Computed values

| compound | symmetry | case | theory | magnesium-25 quadrupole coupling constant eQV_zz/h [MHz] | local spin population from Voronoi analysis [electrons] |
|---|---|---|---|---|---|
| h-BN | P63/mmc | Mg on B's site next to a vacancy of N, at the measured lattice, charge -1, spin 1/2, about Cs symmetry, nucleus: Mg with 3 N at 1.91 to 2.34 Å, part of the defect, 2.36 Å from the atom with the most spin | r2SCAN on HSE06 geometries | 18.0 | 0.083 |
| 4H-SiC | - | O–Mg defect pair (OC–MgSi), 4H polytype, charge -1, spin 1/2, on the hexagonal site of C and the quasi-cubic site of Si, about Cs symmetry, nucleus: Mg with 1 O at 2.05 Å and 3 C at 2.07 to 2.10 Å, part of the defect, 3.42 Å from the atom with the most spin | r2SCAN on HSE06 geometries | 13.6 | 0.002 |
| monoclinic ZrO2 | P21/c | Mg on Zr's site next to Nb on Zr's site, charge -2, spin 1/2, about C1 symmetry, nucleus: Mg with 6 O at 2.04 to 2.28 Å, part of the defect, 3.16 Å from the atom with the most spin | r2SCAN on HSE06 geometries | 3.62 | 0.001 |
| MgO | Fm-3m | Ti on Mg's site next to interstitial H, charge -1, spin 1, about C3v symmetry, nucleus: Mg with 1 H at 1.79 Å and 6 O at 2.12 to 2.24 Å, 2.84 Å from the atom with the most spin, mean of 3 alike | r2SCAN on HSE06 geometries | -5.83 | 0.011 |